Sc$_{2}$PAs (11-20) in No. 166, 7.5-Å-thick slab | r2SCAN+D3(BJ)+SOC (remark: doubtful: it includes the strain energy of another functional's geometry) | surface energy: 1.76 J/m²
MgHfAs$_{2}$ (11-20) in No. 166, 9.5-Å-thick slab | LDA (remark: doubtful: it includes the strain energy of another functional's geometry) | surface energy: 1.35 J/m²
BaSrTe2 in P4/mmm, (110) surface, 17.0 Å film | rev-vdW-DF2 (remark: doubtful: it includes the strain energy of another functional's geometry) | surface energy: 0.37 J/m²
KNaPH (11-20) in No. 156, 14.9-Å-thick slab | TM (remark: doubtful: it includes the strain energy of another functional's geometry) | surface energy: 0.33 J/m²
K2MgGeS4 in I-42m, (100) surface, 11.4 Å film | HSE06 | surface energy: 0.23 J/m²
RaMg$_{2}$S$_{3}$ (0 1 0) in No. 71, 10.4-Å-thick slab | PET-MAD-S 1.6 (machine-learned potential) | surface energy: 0.54 J/m²
Au$_{2}$Ag$_{7}$ (10-10) in No. 189, 13.7-Å-thick slab | HSE12s (remark: doubtful: it includes the strain energy of another functional's geometry) | surface energy: 0.75 J/m²
Sc$_{2}$Co$_{3}$Al (10-10) in No. 194, 4.3-Å-thick slab | HSE06 (remark: doubtful: it includes the strain energy of another functional's geometry) | surface energy: 0.95 J/m²
Al$_{2}$GeS (1 1 0) in No. 122, 7.9-Å-thick slab | PET-OMat-S (machine-learned potential) | surface energy: 0.59 J/m²
Pb2CdSeTe2 in C2/m, (100) surface, 13.0 Å film | LDA (remark: doubtful: it includes the strain energy of another functional's geometry) | surface energy: 0.52 J/m²
W2Co3Ni3 in R32, (10-10) surface, 9.7 Å film | r²SCAN (remark: doubtful: the cells may be in different spin or electronic states, so their differences needn't come from the stated change) | surface energy: 2.95 J/m²
KNa$_{2}$VSe$_{4}$ (1 0 0) in No. 121, 7.5-Å-thick slab | r²SCAN | surface energy: 0.19 J/m²
LaAuSn (1 1 0) in No. 216, 12.2-Å-thick slab | r²SCAN | surface energy: 1.13 J/m²
Ti6Sn2O in Fm-3m, (111) surface, 9.5 Å film | BEEF-vdW (remark: doubtful: it includes the strain energy of another functional's geometry) | surface energy: 1.66 J/m²
Y$_{4}$SeS$_{2}$ (10-11) in No. 166, 6.6-Å-thick slab | PET-OMat-S (machine-learned potential) | surface energy: 0.93 J/m²
Ag$_{2}$CdSiS$_{3}$Te (0 1 0) in No. 8, 3.9-Å-thick slab | optB88-vdW (remark: doubtful: it includes the strain energy of another functional's geometry) | surface energy: 0.53 J/m²
La$_{5}$Zn$_{4}$Al (1 1 0) in No. 123, 10.4-Å-thick slab | HSE12 (remark: doubtful: it includes the strain energy of another functional's geometry) | surface energy: 0.82 J/m²
LaZrPd2 in P4/mmm, (110) surface, 4.7 Å film | r²SCAN | surface energy: 1.02 J/m²
Pd$_{2}$Ga$_{2}$Al (0001) in No. 164, 10.3-Å-thick slab | PET-OMat-S (machine-learned potential) | surface energy: 1.04 J/m²
MgLa$_{3}$Al$_{2}$ (10-10) in No. 164, 9.3-Å-thick slab | PET-OMat-S (machine-learned potential) | surface energy: 0.81 J/m²
SrLa4Te5 in I4/mmm, (100) surface, 6.8 Å film | HSEsol (remark: doubtful: it includes the strain energy of another functional's geometry) | surface energy: 0.76 J/m²
HfWSi (1 0 0) in No. 62, 10.3-Å-thick slab | r²SCAN | surface energy: 3.36 J/m²
La$_{3}$Ag$_{4}$Sn$_{2}$Ge$_{2}$ (1 1 0) in No. 12, 12.9-Å-thick slab | GGA-PBEsol | surface energy: 1.15 J/m²
SrAu$_{2}$Ga$_{2}$Sn (11-20) in No. 164, 4.5-Å-thick slab | PET-OMat-S (machine-learned potential) | surface energy: 0.48 J/m²